Computed values

thermal ALD of NiSi2 on Si-terminated NiSi2(111) from Ni(tmeda)Cl2, then SiHCl3, then H2, doses: 10 Pa for 2 s then 100 Pa for 10 s then 100 Pa for 10 s, with 5 s purges, tmeda: tetramethylethylenediamine by a mean-field microkinetic model on optB88-vdW//rev-vdW-DF2 (worse than guessing on published processes) (remark: this model missed its lab check; growth from the precursor alone may be false; the model has no sink for the precursor's carbon, so any that stays limits growth; some by-products' volatility is assumed; saturation is unsure, as dense layers rebuild the surface; no growth of NiSi2; that may be false, as this functional puts deposition too far uphill) => net growth per cycle (GPC) of Ni at 200 °C 0.086 atoms/nm², net growth per cycle (GPC) of Si at 200 °C 0.042 atoms/nm²